First-principles data

Calculations on a surface Al atom (bonded to 5 O, and to P of the adsorbate; 2.0 Å below the adsorbate-free surface's top heavy atom) beside intact adsorbed PH3 on Al2O3 (amorphous, 7.2 surface OH per nm²) (coverage 0.90 × 10¹⁴ cm⁻²) with HSE06 ΔSCF on r2SCAN+rVV10 geometries (remark: its lab check passed, but had no case like this; one small patch, and a learned potential made the glass; the surface is metastable, as it has a lower form; its calibration, in a metal, may not carry over) yield an Al 2p3/2 binding energy (referenced to the vacuum level of the adsorbate-free surface, calibrated to one measured line) of 79.82 eV.